Computed values

We ran PBEsol on Al$_{3}$As$_{4}$In (P$\bar{4}$3m, No. 215) (3 GPa) and found that its static ε$_{r}$ is 12.3.